DFT results

Crystal & Space group & Theory & Theoretical band gap [eV] \\
\hline
monoclinic Cu$_{2}$TaSrAs$_{3}$ & C2, monoclinic & r2SCAN+rVV10 & 0.3 \\
hexagonal Al$_{3}$Be$_{6}$Ca$_{2}$SrP$_{9}$ & P6$_{3}$, hexagonal & hybrid DFT (HSE06) & 1.0 \\
trigonal Bi$_{2}$B$_{9}$SeS$_{8}$ & P-3m1, trigonal & r2SCAN+rVV10 & 0.2 \\
Bi2Se5 & P-3 & hybrid DFT (HSE06) & 1.0 \\
Y3CuAs2O2 & Pnma & r2SCAN+rVV10 & 0.0 \\
monoclinic V$_{3}$LiO$_{8}$ & P2$_{1}$/m, monoclinic & hybrid DFT (HSE06) & 3.0 \\
triclinic Ca$_{2}$Bi$_{2}$P$_{3}$O$_{12}$Cl & P1, triclinic & hybrid DFT (HSE06) & 4.0 \\
Y$_{6}$MnTe$_{2}$ & P$\bar{6}$2m, No. 189 & DFT (r2SCAN) & 0.0 \\